With PBE, we obtain for CoAs2 (space group Pnnm) (+1% uniaxial strain along [100]) a d_max from Co to its first coordination shell of 2.378 Å and a mean strain normal to the load axis of -0.374 %.
Calculations on Ru2Co2CuAl3 (space group P2/m) (-1.5% biaxial strain in the (001) plane) with PBE yield a d_max from Co to its first coordination shell of 2.539 Å and a lattice strain perpendicular to the (001) planes of 1.785 %.
Calculations on TiMoCoAl (space group Pmmm) (-3% biaxial strain in the (010) plane) with PBE yield a d_max from Co to its first coordination shell of 3.109 Å and a lattice strain perpendicular to the (010) planes of 2.909 %.
With PBE, we obtain for Co₂Ir (space group Immm, orthorhombic) a d_max from Co to its first coordination shell of 2.626 Å.
Calculations on CoMgO₂ (space group Cm, monoclinic) (under biaxial strain of +1% in the (100) plane) with PBE yield a d_max from Co to its first coordination shell of 2.013 Å and a lattice strain perpendicular to the (100) planes of -1.059 %.
Calculations on Cu₂AgCo (space group C2/m, monoclinic) (under biaxial strain of +3% in the (001) plane) with PBE yield a d_max from Co to its first coordination shell of 2.733 Å and a lattice strain perpendicular to the (001) planes of -3.806 %.
Calculations on PbCoH₃ (space group Cmcm, orthorhombic) (at 3 GPa) with rVV10 yield a d_max from Co to its first coordination shell of 1.641 Å and a change in cell volume of -6.755 %.
Calculations on Co₂FeWP₂ (space group Pmc2₁, orthorhombic) (under biaxial strain of -3% in the (001) plane) with PBE yield a d_max from Co to its first coordination shell of 2.274 Å and a lattice strain perpendicular to the (001) planes of 3.429 %.
With PBEsol, we obtain for PdCo₃ (space group C2/m, monoclinic) (under biaxial strain of -0.75% in the (001) plane) a d_max from Co to its first coordination shell of 2.674 Å.
Calculations on Co₁₁Rh (space group Pmm2, orthorhombic) (at 15 GPa) with PBEsol yield a d_max from Co to its first coordination shell of 2.478 Å and a change in cell volume of -5.386 %.
With PBEsol, we obtain for Mg6CoNi2 (space group P2) (+2% biaxial strain in the (001) plane) a d_max from Co to its first coordination shell of 2.700 Å and a lattice strain perpendicular to the (001) planes of -1.691 %.
With PBE, we obtain for Fe8Co5Ni3 (space group P2/m) (+1.6% biaxial strain in the (001) plane) a d_max from Co to its first coordination shell of 3.118 Å and a lattice strain perpendicular to the (001) planes of -1.692 %.
Calculations on Co₃Fe (space group Pmm2, orthorhombic) (under biaxial strain of +0.5% in the (001) plane) with PBEsol yield a d_max from Co to its first coordination shell of 2.497 Å and a lattice strain perpendicular to the (001) planes of -0.452 %.
Calculations on NiCoFe (space group Imm2, orthorhombic) with PBEsol yield a d_max from Co to its first coordination shell of 2.497 Å.
Calculations on Ni₂CoFeB₂ (space group Fmm2, orthorhombic) (under uniaxial strain of -2.4% in the [010] direction) with PBEsol yield a d_max from Co to its first coordination shell of 2.671 Å and a mean strain normal to the load axis of 0.780 %.
Calculations on NiCo3Si8 (space group Cmmm) (-0.8% biaxial strain in the (010) plane) with PBE yield a d_max from Co to its first coordination shell of 2.324 Å and a lattice strain perpendicular to the (010) planes of 1.016 %.